Computed values

compound  space group  theory  estimated 5d level depth (E_C − E_5d) of divalent europium [eV]
Ba2Sr(BO3)2  C2/m  r2SCAN+U, at the ground state's structure  0.32